compound, space group, system, functional, conduction band minimum below the vacuum level [eV], measured
(101̄0)-oriented wurtzite indium(III) phosphide surface, P6₃mc, slab thickness = 7.3 Å, HSE06@PBE, 3.86, "InP (cubic, F-43m): electron affinity = 4.4 eV"